First-principles data

HSE06 gives Al$_{2}$Ag$_{2}$Se$_{2}$TeS (No. 1) (remark: doubtful: it includes the strain energy of another functional's geometry) an energy of mixing ΔE$_{mix}$ (reference states: AgAlSeTe and AgAlSeS, both in space group Cc) of 10.50 meV/atom.